Compound	Case	Theory	Remark	log10(rate on TiSi₂(001) / rate on SiO₂) at 150 °C	log10(rate on TiSi₂(001) / rate on SiO₂) at 250 °C
clean (001) surface of C54-phase TiSi₂ compared with an amorphous SiO₂ surface bearing 4.1 OH/nm²	initial uptake of HfCl4 after the inhibitor bis(dimethylamino)dimethylsilane (100 Pa; a layer with a one-molecule gap in each cell wherever it stays), precursor pressure of 10 Pa	transition-state theory on rev-vdW-DF2//r2SCAN+rVV10 (no better than guessing on published processes)	this method missed its lab check on sticking probabilities; first steps on ideal surfaces, not a film's selectivity; one patch of a glass that a learned potential made; the slab has a lower form; this approach missed its lab check on selectivity; uptake on SiO2 may be too high; uptake on TiSi2(001) may be too high	2.3	2.8